DFT results

Compound; Space group; Theory; E_form [eV per atom]
Cu4Zn2Ca; I4/mmm, #139; PET-OMAD-S (machine-learned potential); -0.13